First-principles data

| crystal | symmetry | functional | remark | ΔH_mix relative to K2BaSnO4 (C2/m) and Na2BaSnO4 (C2/m) [meV/atom] |
|---|---|---|---|---|
| KNaBaSnO4 | P-1, #2 | LAK | doubtful: it includes the strain energy of another functional's geometry | 19.01 |